{"compound": "monoclinic HfO₂", "space_group": "P2₁/c", "system": "iron in an interstitial position (Feᵢ), charge +1, spin 3/2, about Ci symmetry, nucleus: Fe with 4 O at 2.01 to 2.04 Å and 2 Hf at 2.48 Å, part of the defect and with the most spin", "method": "DD-PBE0 on HSE06 geometries", "remark": "transition-metal guests' couplings missed their lab check; the orbital term is left out, and may be large", "A_iso(⁵⁷Fe) [MHz]": -19.8, "iron-57 axial hyperfine constant (A∥ − A_iso)/2 [MHz]": -8.55}
{"compound": "diamond cubic Si", "system": "tin-iron pair (Sn_{Si}–Feᵢ), charge +1, spin 3/2, about C2v symmetry, nucleus: Fe with 9 Si at 2.42 to 2.79 Å and 1 Sn at 2.76 Å, part of the defect and with the most spin", "method": "HSE", "remark": "transition-metal guests' couplings missed their lab check; the orbital term is left out, and may be large", "A_iso(⁵⁷Fe) [MHz]": -14.3, "iron-57 axial hyperfine constant (A∥ − A_iso)/2 [MHz]": -2.29}
{"compound": "wurtzite GaN", "system": "iron-hydrogen pair (Fe_{Ga}–Hᵢ), charge +1, spin 5/2, about C3v symmetry, nucleus: Fe with 4 N at 1.91 to 2.21 Å, 1 H at 2.04 Å and 3 Ga at 2.65 Å, part of the defect and with the most spin", "method": "PBEsol on HSE06 geometries", "remark": "transition-metal guests' couplings missed their lab check; the orbital term is left out, and may be large", "A_iso(⁵⁷Fe) [MHz]": -2.50, "iron-57 axial hyperfine constant (A∥ − A_iso)/2 [MHz]": -0.32}
{"compound": "β-Si3N4", "space_group": "P63/m", "system": "interstitial Fe, charge 0, spin 1, about S6 symmetry, nucleus: Fe with 6 N at 2.47 to 2.48 Å and 6 Si at 2.77 Å, part of the defect and with the most spin", "method": "PBEsol on HSE06 geometries", "remark": "transition-metal guests' couplings missed their lab check; the orbital term is left out, and may be large", "A_iso(⁵⁷Fe) [MHz]": -49.2, "iron-57 axial hyperfine constant (A∥ − A_iso)/2 [MHz]": -3.13}
{"compound": "sapphire (Al₂O₃)", "system": "iron in an interstitial position (Feᵢ), charge 0, spin 1, about S6 symmetry, nucleus: Fe with 2 Al at 2.13 Å and 6 O at 2.13 Å, part of the defect and with the most spin", "method": "r²SCAN on HSE06 geometries", "remark": "transition-metal guests' couplings missed their lab check; the orbital term is left out, and may be large", "A_iso(⁵⁷Fe) [MHz]": -28.0, "iron-57 axial hyperfine constant (A∥ − A_iso)/2 [MHz]": -3.38}